Ti2TaBi (P4/mmm) | r2SCAN | g(E$_F$): 0.75 per eV per atom
Ce2Tc2Ge2C (C2/m) | r2SCAN | g(E$_F$): 0.75 per eV per atom
IrSnAuS$_3$ (Cmcm) | r2SCAN | g(E$_F$): 0.30 per eV per atom
Ba3SiN3 (Cmce) | r²SCAN+rVV10 | g(E$_F$): 0.17 per eV per atom
SnGaIn$_2$ (P4/mmm) | r2SCAN | g(E$_F$): 0.45 per eV per atom
IrZrSc (Pnma) | r2SCAN | g(E$_F$): 0.89 per eV per atom
Na$_2$NiCO$_7$P (P1) | r²SCAN+U | g(E$_F$): 0.15 per eV per atom
cementite-type nickel carbide | r2SCAN | g(E$_F$): 0.57 per eV per atom
InAuCuZr (F$\bar{4}$3m) | r2SCAN | g(E$_F$): 0.33 per eV per atom
In$_5$Pd$_4$Ir (P4/mmm) | r2SCAN | g(E$_F$): 0.31 per eV per atom
AgZr$_2$Mg (P4mm) | r2SCAN | g(E$_F$): 0.54 per eV per atom
Zr$_3$CSbN (P$\bar{3}$m1) | r2SCAN | g(E$_F$): 0.52 per eV per atom